Computed values

crystal	symmetry	system	theory	remark	formation energy [eV]
BaSbGaS4	#11	neutral sulfur monovacancy (VS) (site 3 of 3), relative to the pure elements, supercell of 28 atoms	r2SCAN	doubtful: it includes the strain energy of another functional's geometry	1.61
Ta7Nb9	Pm-3m	neutral Nb vacancy (next to 8 Nb), 32-atom cell, Nb-rich	PBEsol	-	2.68
TiNbCAs	#164	neutral carbon-on-arsenic antisite (CAs), relative to the pure elements, supercell of 32 atoms	rev-vdW-DF2	doubtful: it includes the strain energy of another functional's geometry	2.48
Y3NiIn3Si2	P31m	neutral Ni-on-In antisite, 27-atom cell, from the pure elements	PBEsol	-	-0.11
Cs2Na3LiAs2	#6	neutral cesium monovacancy (VCs) (site 2 of 2), relative to the pure elements, supercell of 32 atoms	r²SCAN+D4	doubtful: it includes the strain energy of another functional's geometry	1.68
CdHg4Te5	I-4	neutral Cd-on-Te antisite (next to 4 Hg), 30-atom cell, from the pure elements	r²SCAN+rVV10+SOC	doubtful: it includes the strain energy of another functional's geometry	2.16
ordered CdS0.125Te0.875	#38	neutral cadmium monovacancy (VCd) (site 1 of 4), relative to the pure elements, supercell of 32 atoms	HSE06	doubtful: it includes the strain energy of another functional's geometry	3.58
ordered Sn0.25Si0.75	#156	neutral silicon monovacancy (VSi) (site 5 of 9), 48-atom cell, Si-rich growth conditions	PBEsol	-	1.10